According to HISS, Li on Hf's site in monoclinic HfO2 [P21/c] (net spin 3 μB at charge +2 and 2 μB at charge +1) (remark: the same atoms are lower as another defect; the spin is unsure; from an extrapolated curve; such values missed their lab check) has a relaxation energy (charge +2, from the geometry of charge +1) of 1.33 eV and a Huang Rhys factor (charge +2, from the geometry of charge +1) of 42.